First-principles data

r²SCAN run on Rh4Sn3P (Pm) finished: minimum rhodium–phosphorus bond distance d_min = 2.32 Å, minimum rhodium–tin bond distance d_min = 2.56 Å
r²SCAN run on CaAcTcN4 (P2_1/m) finished: formation energy per atom = -0.98 eV atom⁻¹
r2SCAN+U run on Ba2LuWO6 (R-3m) finished: minimum tungsten–oxygen bond distance d_min = 1.98 Å, minimum lutetium–oxygen bond distance d_min = 2.19 Å, minimum barium–oxygen bond distance d_min = 2.92 Å
r2SCAN+rVV10 shifted to the HSE06 gap run on CsNdHgSe3 (Cmcm) finished: zero-frequency electronic refractive index = 2.44, high-frequency dielectric constant = 5.96, refractive index at 589 nm = 2.67, birefringence in the long-wavelength limit = 0.182, Δn at 589 nm = 0.251, direct absorption onset at α = 1 μm⁻¹ = 2.38 eV
r²SCAN run on Pd3CuAl (Cmcm) finished: palladium 4d density of states at the Fermi energy per eV per palladium atom = 0.19, copper 3d density of states at the Fermi energy per eV per copper atom = 0.12, aluminum 3p density of states at the Fermi energy per eV per aluminum atom = 0.30
r2SCAN+rVV10 run on C12H12CoN2O6V2 (P-1) finished: formation energy per atom = -0.60 eV atom⁻¹
r2SCAN+U run on KIn2NpI6 (R3) finished: Np magnetic moment = 3.87 μB
r²SCAN run on Y4PdS3 (Cmmm) finished: mean Bader effective charge QB of Y = 1.75 e, mean Bader effective charge QB of Pd = -2.01 e, mean Bader effective charge QB of S = -1.66 e